Calculations on the transition state of the gas-phase protolysis MoCp2Cl2 + HCOOH → Mo(HCOO)CpCl2 + CpH (on the triplet potential energy surface) with ωB97X-D3(BJ) yield a d(Mo–C) of the breaking bond of 2.38 Å, a Mayer bond order (MBO) of the Mo–C bond being broken of 0.89, a d(H–O) of the breaking bond of 1.26 Å, a Mayer bond order (MBO) of the H–O bond being broken of 0.43, an interatomic distance R(Mo-O) of the incipient bond of 2.08 Å and a forming-bond Mo-O Mayer BO of 0.48.